## tetragonal MgZnSe2 in P-4m2, #115, Zn-on-Se antisite defect
r2SCAN+rVV10 with HSE06 band edges results
remark: further charges may be stable
acceptor ionization energy (0/-): 2.75 eV
E_CBM - E(0/-): 0.19 eV